Calculated properties

Cs3Fr3H2Br4 [C2/m]; PBEsol; bulk elastic modulus 10 GPa
MgCaSF2 [P4mm]; PBEsol; bulk elastic modulus 73 GPa
Zn6Pd3Nb2Zr [Imm2]; PBEsol; bulk elastic modulus 155 GPa
Ga3MgCa [I-4m2]; PBEsol; bulk elastic modulus 54 GPa
MgCa4 [I4/m]; HSE06; bulk elastic modulus 19 GPa
CaMg2NBi [P4/mmm]; r2SCAN; bulk elastic modulus 72 GPa
MgZnSe2 [R-3m]; PBEsol; bulk elastic modulus 73 GPa
CsHSe [R3m]; PBEsol; bulk elastic modulus 10 GPa